TiVO4 (titanium vanadium oxide) in Cmmm / PBE / volume: 10 Å³/atom